## OH-terminated α-cristobalite SiO2(101) with 4.9 single Si-OH groups per nm², band of the antisymmetric C-H stretch of CH3 bonded to N (the higher in wavenumber of 2 such; 5 modes per cell) at the reacting site after the step O-H* + Mo(NMe2)4 → O-Mo(NMe2)3* + HNMe2, computational cell 1.6 nm² in area
PBEsol results
remark: not checked against measurements; the product may have lower forms
infrared band strength per cell for out-of-plane polarisation: 1.7 km/mol